Simulation summary

compound, space group, system, theory, remark, magnetic moment of Sc (in the lowest state) [μB], relaxation volume (in the lowest state) [Å³], shortest Sc-Al distance (in the lowest state) [Å], shortest Sc-Ru distance (in the lowest state) [Å]
Ru2Al3, I4/mmm, "Sc migration by the vacancy mechanism, on Ru's site, paired with a vacancy of Ru", r2SCAN, a structure wasn't relaxed in its final electronic state, 0, 8.6, 2.72, 3.06